DFT results

Crystal & Space group & Theory & Result \\
\hline
Mo4Ni2C & Fd-3m & r2SCAN meta-GGA & states at the Fermi level per eV per atom of its element (Mo 4d) 0.80; states at the Fermi level per eV per atom of its element (Ni 3d) 0.47; states at the Fermi level per eV per atom of its element (C 2p) 0.13 \\
NaTl3MnCl6 & R-3c & r2SCAN+U+rVV10 & field gradient Vzz (Na) -0.51 ×10²¹ V/m²; field gradient's asymmetry (Na) 0.00; quadrupole coupling size (Na) 1.29 MHz; highest NQR line (Na) 0.645 MHz; field gradient Vzz (Tl) -4.04 ×10²¹ V/m²; field gradient's asymmetry (Tl) 0.78 \\
BaCuAs & P6$_3$/mmc, No. 194 & r2SCAN+rVV10 & mean Bader basin volume (Ba) 26.4 Å³; mean Bader basin volume (Cu) 18.2 Å³; mean Bader basin volume (As) 29.5 Å³ \\
AuInO2 & P63/mmc & r2SCAN meta-GGA & energy above hull 26 meV/atom; cohesive energy 4.05 eV/atom; density 9.68 g/cm³; formation energy with spin-orbit coupling -1.160 eV/atom \\
CuAu$_4$Zn$_3$ & I4/mmm, No. 139 & r2SCAN meta-GGA & colour CIELAB (L*) 87; colour CIELAB (a*) 9; colour CIELAB (b*) 15; colour CIELAB (C*) 18 \\
Sc$_5$Ru$_4$Ir & P4/mmm, No. 123 & r2SCAN meta-GGA & absorption of a small sphere in water (400 to 700 nm) 16 μm²/μm³; absorption of a small sphere in water (700 to 1350 nm) 8.7 μm²/μm³ \\
PdTeO$_4$ & Pbcn, No. 60 & r2SCAN meta-GGA & bulk modulus 164 GPa \\
Sc3Hf2Co2 & C2/m & r2SCAN meta-GGA & plasma frequency 2.10 eV; rms Fermi velocity 2.05 ×10⁵ m/s; resistivity times mean free path 24.9 ×10⁻¹⁶ Ω m²; lowest plasma frequency 1.55 eV; highest plasma frequency 2.56 eV; resistivity times mean free path along best axis 17.6 ×10⁻¹⁶ Ω m² \\